Task: estimate the detailed balance with unit sticking on optB88-vdW//rev-vdW-DF2 result for the SiF2/Ir(211) adsorption system (remark: the same calculation in rev-vdW-DF2 missed its lab check on binding energies).
Answer: log10 of the desorption rate constant in s⁻¹ (200 °C) -17.5, log10 of the desorption rate constant in s⁻¹ (300 °C) -11.6 and log10 of the desorption rate constant in s⁻¹ (400 °C) -7.4

Q: What does detailed balance with unit sticking on r2SCAN+rVV10//rev-vdW-DF2 give for the C2H2/Cu(111) adsorption system (remark: the same calculation in rev-vdW-DF2 missed its lab check on binding energies)?
A: The log10 of the desorption rate constant in s⁻¹ (200 °C) is -3.1, the log10 of the desorption rate constant in s⁻¹ (300 °C) is 0.4 and the log10 of the desorption rate constant in s⁻¹ (400 °C) is 2.8.

Task: estimate the detailed balance with unit sticking on rev-vdW-DF2 result for Hacac on Mo(321) (Hacac: acetylacetone (enol)) (remark: this method missed its lab check on binding energies).
Answer: log10 of the desorption rate constant in s⁻¹ (200 °C) -11.5, log10 of the desorption rate constant in s⁻¹ (300 °C) -6.3 and log10 of the desorption rate constant in s⁻¹ (400 °C) -2.6

Task: estimate the detailed balance with unit sticking on r2SCAN+rVV10//rev-vdW-DF2 result for AlH(CH3)Cl on Al/Ni-terminated NiAl(110) (remark: the same calculation in rev-vdW-DF2 missed its lab check on binding energies).
Answer: log10 of the desorption rate constant in s⁻¹ (200 °C) -6.1, log10 of the desorption rate constant in s⁻¹ (300 °C) -2.1 and log10 of the desorption rate constant in s⁻¹ (400 °C) 0.7

Task: estimate the detailed balance with unit sticking on r2SCAN+rVV10//rev-vdW-DF2 result for H2O adsorbed on Co/Si-terminated CoSi(100) (remark: the same calculation in rev-vdW-DF2 missed its lab check on binding energies; the slab's lower magnetic state isn't used).
Answer: log10 of the desorption rate constant in s⁻¹ (200 °C) 7.2, log10 of the desorption rate constant in s⁻¹ (300 °C) 8.6 and log10 of the desorption rate constant in s⁻¹ (400 °C) 9.5

Q: What does detailed balance with unit sticking on r2SCAN+rVV10//rev-vdW-DF2 give for cyclo[CH2CH2CH2CHCH] adsorbed on the Ni-terminated (100) surface of δ-Ni2Si (lattice axes b < a < c) (remark: the same calculation in rev-vdW-DF2 missed its lab check on binding energies)?
A: The log10 of the desorption rate constant in s⁻¹ (200 °C) is -0.9, the log10 of the desorption rate constant in s⁻¹ (300 °C) is 2.3 and the log10 of the desorption rate constant in s⁻¹ (400 °C) is 4.5.

Task: estimate the detailed balance with unit sticking on optB88-vdW//rev-vdW-DF2 result for (CH3)3CNH2 adspecies on the Si termination of tetragonal MoSi2(112) (remark: the same calculation in rev-vdW-DF2 missed its lab check on binding energies).
Answer: log10 of the desorption rate constant in s⁻¹ (200 °C) 3.3, log10 of the desorption rate constant in s⁻¹ (300 °C) 5.6 and log10 of the desorption rate constant in s⁻¹ (400 °C) 7.3

Task: estimate the detailed balance with unit sticking on optB88-vdW//rev-vdW-DF2 result for the CH3CH2CH2CH3/Ni(111) adsorption system (remark: the same calculation in rev-vdW-DF2 missed its lab check on binding energies).
Answer: log10 of the desorption rate constant in s⁻¹ (200 °C) 9.7, log10 of the desorption rate constant in s⁻¹ (300 °C) 10.7 and log10 of the desorption rate constant in s⁻¹ (400 °C) 11.3

Task: estimate the detailed balance with unit sticking on r2SCAN+rVV10//rev-vdW-DF2 result for AlH2(CH3) adsorbed on Al-terminated θ-CuAl2(001) (remark: the same calculation in rev-vdW-DF2 missed its lab check on binding energies).
Answer: log10 of the desorption rate constant in s⁻¹ (200 °C) -4.7, log10 of the desorption rate constant in s⁻¹ (300 °C) -0.9 and log10 of the desorption rate constant in s⁻¹ (400 °C) 1.7

Task: estimate the detailed balance with unit sticking on rev-vdW-DF2 result for C2H6/RuAl(100) (Al-terminated) (remark: this method missed its lab check on binding energies).
Answer: log10 of the desorption rate constant in s⁻¹ (200 °C) 11.9, log10 of the desorption rate constant in s⁻¹ (300 °C) 12.1 and log10 of the desorption rate constant in s⁻¹ (400 °C) 12.2

Q: What does detailed balance with unit sticking on RPBE//rev-vdW-DF2 give for Al(CH3CH(CH2)CH3)Cl2 adsorbed on Al/Rh-terminated RhAl(110) (remark: the same calculation in rev-vdW-DF2 missed its lab check on binding energies)?
A: The log10 of the desorption rate constant in s⁻¹ (200 °C) is 11.7, the log10 of the desorption rate constant in s⁻¹ (300 °C) is 12.8 and the log10 of the desorption rate constant in s⁻¹ (400 °C) is 13.5.

Q: What does detailed balance with unit sticking on r2SCAN+rVV10//rev-vdW-DF2 give for the CH3CH2NHCH3/Ru(10-15) adsorption system (remark: the same calculation in rev-vdW-DF2 missed its lab check on binding energies)?
A: The log10 of the desorption rate constant in s⁻¹ (200 °C) is -4.0, the log10 of the desorption rate constant in s⁻¹ (300 °C) is -0.3 and the log10 of the desorption rate constant in s⁻¹ (400 °C) is 2.3.